| Compound | Symmetry | System | Method | Result | observed |
|---|---|---|---|---|---|
| Y2SnSe4 | C2/m | - | r2SCAN+rVV10 | mean net atomic charge of Y from Bader analysis 1.95 e; mean net atomic charge of Sn from Bader analysis 1.01 e; mean net atomic charge of Se from Bader analysis -1.23 e | - |
| Sn4Te3Se | Cmmm | 119Sn Mössbauer spectrum | r2SCAN+rVV10 | ⟨δ⟩ relative to CaSnO3 or SnO2 3.54 mm/s | - |
| L12 Fe3Ni | - | - | r²SCAN | Fe–Fe nearest-neighbor distance 2.55 Å; nearest-neighbour bond length d(Fe–Ni) 2.55 Å | - |
| Ba2TaVO6 | I4/mmm | - | r2SCAN+U | unsigned quadrupole coupling constant (QCC) of Ta 569 MHz; frequency of the uppermost Ta NQR line 122 MHz; EFG V_zz (V) -7.60 ×10²¹ V/m²; asymmetry parameter η of the V EFG tensor 0.00; unsigned quadrupole coupling constant (QCC) of V 9.55 MHz; frequency of the uppermost V NQR line 2.05 MHz | - |
| SiSe2 | P-4m2 | - | HSE06 | computed energy gap 1.8 eV | SiSe2 (phase not stated): band gap 2.4 eV |
| Tb2Ti3Ge4 | Pnma | - | r²SCAN | atomic volume 19 Å3/atom | - |
| Hf3NbZn2 | P4/mmm | - | r²SCAN | N_5d(E_F) of Hf in states/(eV·Hf atom) 0.96; N_4d(E_F) of Nb in states/(eV·Nb atom) 1.53; N_3d(E_F) of Zn in states/(eV·Zn atom) 0.017 | - |
| Ga4Al3 | C2/m | - | r²SCAN | colour parameter L* 96; CIELAB a* 0.00; b* 0.00; CIELAB chroma 0.00 | - |
| C28H30O2S2 | P-1 | - | r2SCAN+rVV10 | EFG V_zz (O) -17.3 ×10²¹ V/m²; asymmetry parameter η of the O EFG tensor 0.29; unsigned quadrupole coupling constant (QCC) of O 10.7 MHz; frequency of the uppermost O NQR line 3.16 MHz; EFG V_zz (S) 15.8 ×10²¹ V/m²; asymmetry parameter η of the S EFG tensor 0.45 | - |
| SrLuGe4N7 | P63mc | - | r²SCAN | energy above the ground-state hull 0.0 meV atom⁻¹; cohesion energy 4.95 eV/atom; ρ_calc 6.38 g/cm³ | - |
| Li2Mg3Pt2Ga | P-4m2 | - | r²SCAN | N(E_F) 0.32 per eV per atom | - |
| KLi2CeI6 | R3 | - | r2SCAN+U | mean net atomic charge of K from Bader analysis 0.84 e; mean net atomic charge of Li from Bader analysis 0.92 e; mean net atomic charge of Ce from Bader analysis 1.88 e; mean net atomic charge of I from Bader analysis -0.76 e | - |